Calculated properties

1. AuInSn (F-43m), Zn substituting for In, 1 in 8: DFT-PBEsol substitutional energy 0.13 eV